When an O atom (neighbours Zn at 2.05 Å (which has 4 O), Zn at 2.07 Å (3 O), In at 2.11 Å (5 O), In at 2.18 Å (6 O); 2.71 Å from the defect) at an O vacancy holding two H (charge +1; as two H on metals; the missing O was bonded to 2 Ga and 2 Zn; nearest metals Ga at 1.8 Å, Zn at 2.1 Å, Ga at 2.7 Å, Zn at 3.0 Å and Zn at 3.6 Å) in underdense amorphous InGaZnO$_4$ of density 5.24 g/cm³ is calculated with HSE06 on r²SCAN geometries (remark: a learned potential made the glass; the structure isn't a minimum in HSE06; this form is never the stable one in HSE06), the s-channel spin population in the atom's projector augmented-wave sphere is 0.002 electrons and the p-orbital spin population in the atom's PAW sphere is 0.058 electrons.
We ran LAK on r²SCAN geometries on an O atom (neighbours Zn at 1.91 Å (which has 4 O), Zn at 1.95 Å (4 O), Zn at 1.96 Å (5 O), Zn at 2.02 Å (4 O); H at 2.14 Å; 2.14 Å from the defect) at interstitial H (charge 0; as H on metal; nearest metals Zn at 1.7 Å, Zn at 2.0 Å, Zn at 2.2 Å, Zn at 2.7 Å and Zn at 2.8 Å) in amorphous In-Zn oxide (In:Zn = 1:3) (remark: a learned potential made the glass; the structure isn't a minimum in HSE06; this form is never the stable one in HSE06) and found that its s-channel spin population in the atom's projector augmented-wave sphere is 0.005 electrons and its p-orbital spin population in the atom's PAW sphere is 0.078 electrons.
When an O atom (neighbours Ga at 1.86 Å (which has 5 O), Ga at 1.96 Å (5 O), Zn at 2.00 Å (5 O); 2.21 Å from the defect) at an O vacancy holding one H (charge 0; as H on metal; the missing O was bonded to 2 Ga; nearest metals Ga at 1.8 Å, Ga at 2.5 Å, Zn at 2.7 Å, Ga at 2.8 Å and Zn at 3.0 Å) in a-In–Ga–Zn–O with cation ratio In:Ga:Zn = 1:4:1 is calculated with HSE06 on r²SCAN geometries (remark: a learned potential made the glass; this form is never the stable one in HSE06), the s-channel spin population in the atom's projector augmented-wave sphere is 0.009 electrons and the p-orbital spin population in the atom's PAW sphere is 0.114 electrons.
When a Ga atom (neighbours O at 1.83, 1.83, 1.86 and 1.89 Å; nearest metal Zn at 2.74 Å; 4.77 Å from the defect) at an O vacancy (charge +1; the missing O was bonded to 2 Ga and 1 Zn; nearest metals Ga at 1.7 Å, Zn at 2.6 Å, Zn at 3.1 Å, Ga at 3.2 Å and Zn at 3.5 Å) in a-In–Ga–Zn–O with cation ratio In:Ga:Zn = 1:3:6 is calculated with HSE06 on r²SCAN geometries (remark: a learned potential made the glass; this form is never the stable one in HSE06), the s-channel spin population in the atom's projector augmented-wave sphere is 0.004 electrons, the p-orbital spin population in the atom's PAW sphere is 0.003 electrons and the d component of the site-projected spin magnetisation (PAW sphere) is 0.001 electrons.
We ran r²SCAN on a Ga atom (neighbours O at 1.83, 1.88 and 1.90 Å; H at 1.54 Å; nearest metal Ga at 2.94 Å; 1.54 Å from the defect) at an O vacancy holding one H (charge 0; as H on metal; the missing O was bonded to 2 Ga and 1 Zn; nearest metals Ga at 1.8 Å, Ga at 2.1 Å, Zn at 2.4 Å, Ga at 3.6 Å and Ga at 3.6 Å) in amorphous gallium zinc oxide with an atomic Ga:Zn ratio of 2:1 (remark: a learned potential made the glass; it may ionize in a larger cell; this form is never the stable one in HSE06) and found that its s-channel spin population in the atom's projector augmented-wave sphere is 0.008 electrons, its p-orbital spin population in the atom's PAW sphere is 0.011 electrons and its d component of the site-projected spin magnetisation (PAW sphere) is 0.003 electrons.
When an O atom (neighbours Ga at 1.89 Å (which has 4 O), Ga at 1.91 Å (4 O), Zn at 1.99 Å (3 O), Zn at 2.18 Å (4 O); 3.34 Å from the defect) at an O vacancy (charge +1; the missing O was bonded to 2 Ga and 1 Zn; nearest metals Zn at 1.9 Å, Ga at 2.1 Å, Ga at 2.3 Å, Ga at 3.2 Å and Zn at 3.2 Å) in amorphous gallium zinc oxide with an atomic Ga:Zn ratio of 1:1 is calculated with HSE06 on r²SCAN geometries (remark: a learned potential made the glass; it may ionize in a larger cell; this form is never the stable one in HSE06), the s-channel spin population in the atom's projector augmented-wave sphere is 0.010 electrons and the p-orbital spin population in the atom's PAW sphere is 0.029 electrons.
When an H atom (nearest O at 0.996 and 2.70 Å; its O has Ga at 1.91 Å (which has 5 O), Ga at 2.02 Å (6 O), Ga at 2.33 Å (5 O)) at interstitial H (charge 0; as a hydroxyl; nearest metals Ga at 2.1 Å, Ga at 2.5 Å, Ga at 2.6 Å, Ga at 3.0 Å and Ga at 3.0 Å) in glassy Ga$_2$O$_3$ is calculated with LAK on r²SCAN geometries (remark: a learned potential made the glass; it may ionize in a larger cell; this form is never the stable one in HSE06), the s-channel spin population in the atom's projector augmented-wave sphere is -0.001 electrons.
When an O atom (neighbours Ga at 1.86 Å (which has 3 O), Ga at 1.90 Å (4 O), Ga at 1.92 Å (4 O); 2.14 Å from the defect) at an O vacancy (charge +1; the missing O was bonded to 1 In and 2 Ga; nearest metals Ga at 1.7 Å, In at 1.9 Å, Ga at 2.3 Å, Ga at 3.2 Å and Ga at 3.4 Å) in amorphous indium gallium oxide with an atomic In:Ga ratio of 1:5 is calculated with r²SCAN (remark: a learned potential made the glass; this form is never the stable one in HSE06), the s-channel spin population in the atom's projector augmented-wave sphere is 0.008 electrons and the p-orbital spin population in the atom's PAW sphere is 0.058 electrons.